Calculated properties

crystal	symmetry	case	measured	method	result
TlSbSe₂	#166	-	-	r²SCAN+rVV10	modulus of rigidity 24 GPa; E 61 GPa
HgZnTe2	Pna21	-	-	AMSET without the carriers' screening of phonons (r²SCAN's bands fitted to HSE06's, with spin-orbit coupling)	AMSET-calculated hole mobility μh at 900 K 13 cm² V⁻¹ s⁻¹; AMSET-calculated p-type power factor maximized over carrier concentration at 900 K 11.0 μW/(cm K²); p-type Seebeck coefficient S (10¹⁹ cm⁻³, 900 K, AMSET) 413 μV/K; peak p-type ZT at 900 K with an assumed lattice thermal conductivity 0.67; μh (AMSET, 900 K, second-best axis) 14 cm² V⁻¹ s⁻¹; Fröhlich scattering rate for holes in the pristine material at 900 K 194.7 per ps
LaP₃N₆	#61	-	-	DFT-HSE06	calculated direct gap Eg^dir 4.69 eV
Sc₁₀O₆Se₉	#12	-	-	DFT-HSE06	calculated Eg 1.6 eV
GaS	#160	-	GaS (P63/mmc): bulk modulus = 37 GPa	DFT-r2SCAN	bulk elastic modulus 25 GPa
monoclinic WO2	P21/c	-	-	Boltzmann equation in r²SCAN	fractional contribution of intermode tunnelling to κph at T = 300 K from the phonon Boltzmann equation in r2SCAN 0.30 %; mean fractional phonon linewidth at T = 300 K from r²SCAN Boltzmann transport calculations 0.52 %
CsAuZn₂	#160	(011̄8) slab	-	DFT-r2SCAN	γ_surf 0.5 J/m²
Li₂CdGeS₄	#121	-	-	DFT-r2SCAN	crystallographic density Dx 3.21 g/cc; E_hull (compound itself excluded from the hull) 8 meV/atom; cohesive energy Ec 3.49 eV/atom